Simulation summary

compound; system; theory; remark; segregation energy at the preferred site with respect to the substitutional position in bulk Mo (negative = exothermic) [eV]
Ta at the Σ17 (530)[001] symmetric tilt grain boundary in bcc Mo; one solute atom per 0.87 nm²; RPBE; the same calculation in r2SCAN missed its lab check; -0.08